DFT results

We ran DFT (r2SCAN) on NiP4 [C2/m, no. 12] and found that its K0 is 110 GPa.
We ran DFT (r2SCAN) on LaScPt2Ga2 [P-3m1] and found that its K0 is 111 GPa.